First-principles data

InGaZnO4 (amorphous, low density, 5.24 g/cm³), Zn atom (with a share of the trapped electrons; neighbours O at 1.95 and 2.27 Å; H at 1.75 Å; nearest metal Ga at 2.32 Å; 1.75 Å from the defect) at an O vacancy holding one H (charge -1; as H on metal; the missing O was bonded to 1 In and 2 Zn; nearest metals Zn at 1.9 Å, In at 2.4 Å, Zn at 2.8 Å, Ga at 3.2 Å and Ga at 3.4 Å)
functional: LAK ΔSCF on r2SCAN geometries
remark: not checked against measurements; a learned potential made the glass; metals trap two of the electrons, and in HSE06 such forms are almost never as stable as charge +1; without the cell's charged background, about 0.2 eV higher per unit of positive charge
Zn 2p binding energy relative to the average for zinc in the defect-free film: 0.26 eV